Computed values

r²SCAN predicts that Co4HfAl3 in Im-3m has a formation energy from the elements of -0.5 eV/atom. GGA-PBEsol gives NiAs-type CrTe in P6₃/mmc, no. 194 a formation energy from the elements of 0.1 eV/atom. GGA-PBEsol gives CuVAsO6 in Cc a formation energy from the elements of -1.5 eV/atom. SevenNet-0 (machine-learned potential) predicts that orthorhombic Li₃AgAuH₅ in Imm2, no. 44 (remark: doubtful: it includes the strain energy of another functional's geometry) has a formation energy from the elements of -0.1 eV/atom. r²SCAN gives alpha-cristobalite GeO₂ (remark: doubtful: it includes the strain energy of another functional's geometry) a formation energy from the elements of -1.7 eV/atom. Experimentally, GeO2 (amorphous) has a formation enthalpy of -129.08 kcal/mol. PET-MAD-S 1.6 (machine-learned potential) gives trigonal Ga₃Te₂S in P-3m1, no. 164 (P3m1 ordering, 17% unlike pairs) a formation energy from the elements of -0.3 eV/atom. revPBE predicts that Sn3Ge2Pb in P3m1 has a formation energy from the elements of 0.1 eV/atom. SevenNet-l3i5+D3(BJ) (machine-learned potential) gives 6H-ZnS in P6₃mc, no. 186 (P63mc (form 2) before relaxation) a formation energy from the elements of -0.9 eV/atom. In experiments on ZnS (sphalerite, F-43m), the formation enthalpy is -205.98 kJ/mol (298.15 K). AM05 gives YAlO₃ perovskite (remark: doubtful: it includes the strain energy of another functional's geometry) a formation energy from the elements of -3.4 eV/atom. In experiments on it, the formation enthalpy is -1813.4 kJ/mol (perovskite, 298 K). LDA predicts that trigonal Sb₃B₅N₈ in P3m1, no. 156 has a formation energy from the elements of 0.0 eV/atom. PET-OMat-S (machine-learned potential) predicts that trigonal ordered Sn₀.₁₈₇₅Ge₀.₈₁₂₅ in P3m1, no. 156 has a formation energy from the elements of 0.0 eV/atom. SevenNet-l3i5+D3(BJ) (machine-learned potential) gives monoclinic ordered Na₀.₅Li₀.₅AlO₂ in C2/m, no. 12 a formation energy from the elements of -2.7 eV/atom. PET-OMat-S (machine-learned potential) gives orthorhombic Mg₁₄MoGa in Amm2, no. 38 a formation energy from the elements of 0.1 eV/atom. GGA-PBE gives tetragonal TlIn₂P₃ in I-4m2, no. 119 a formation energy from the elements of -0.1 eV/atom. GGA-PBEsol predicts that hexagonal Ta₂NbC₃ in P-6m2, no. 187 has a formation energy from the elements of -0.4 eV/atom. PBE+D3(BJ) gives trigonal Ta₄WS₈ in P-3m1, no. 164 a formation energy from the elements of -1.0 eV/atom. r²SCAN gives hexagonal PdPtAu₂ in P-6m2, no. 187 a formation energy from the elements of 0.0 eV/atom. rVV10 gives tetragonal Sn₂CS₂ in I4/mmm, no. 139 a formation energy from the elements of 0.4 eV/atom. GGA-PBEsol predicts that tetragonal CoCu in P4/nmm, no. 129 has a formation energy from the elements of 0.1 eV/atom. GGA-PBEsol gives L12 AlCo₃ (remark: doubtful: it includes the strain energy of another functional's geometry) a formation energy from the elements of -0.2 eV/atom. rev-vdW-DF2 gives hexagonal ordered Mo₀.₅W₀.₅S₂ in P-6m2, no. 187 a formation energy from the elements of -1.0 eV/atom. GGA-PBE gives KCuMoN2 in P-4m2 a formation energy from the elements of 0.1 eV/atom. rVV10 gives Hf3TiS5Se3 in P3m1 a formation energy from the elements of -1.5 eV/atom. GGA-PBEsol predicts that trigonal RuCo₂ in P-3m1, no. 164 (remark: not the ground state) has a formation energy from the elements of 0.2 eV/atom.